Calculated properties

* Si, substitutional Y dopant, net spin 1 μB at charge 0 and 0 μB at charge -1: hybrid DFT (HSE06) (remark: such barriers missed their lab check, and real ones can be far lower) electron capture barrier from Marcus theory (initial charge state 0) 0.46 eV, Marcus hole-capture barrier, q = -1 0.22 eV
* monoclinic HfO2 in P21/c, interstitial H next to interstitial H, net spin 1 μB at charge -1 and 0 μB at charge -2, in a metastable form at charge -1: hybrid DFT (HSE06) (remark: one charge is never the lowest (negative U); it has rearranged away from the named sites; the pair isn't bound at some charges; the carrier changes its orbital on the way; the host also self-traps holes; such barriers missed their lab check, and real ones can be far lower) Marcus hole-capture barrier, q = -2 0.15 eV
* β-Si<sub>3</sub>N<sub>4</sub>, interstitial C atom, net spin 1 μB at charge -1 and 0 μB at charge -2, in a metastable form at charge -1: hybrid DFT (HSE06) (remark: other motions may carry the capture; such barriers missed their lab check, and real ones can be far lower) electron capture barrier from Marcus theory (initial charge state -1) 0.37 eV
* alpha-quartz SiO<sub>2</sub> in P3<sub>2</sub>21, Ir replacing Si, net spin 1 μB at charge +2 and 0 μB at charge +1: DFT (r2SCAN) (remark: one charge would lose its carrier to a band; from an extrapolated curve; such barriers missed their lab check, and real ones can be far lower) Marcus hole-capture barrier, q = +1 0.43 eV
* 4H-SiC in P63mc, interstitial Fe, net spin 3 μB at charge +1 and 2 μB at charge 0, in a metastable form at charge 0: DFT (r2SCAN) (remark: other motions may carry the capture; such barriers missed their lab check, and real ones can be far lower) electron capture barrier from Marcus theory (initial charge state +1) 0.30 eV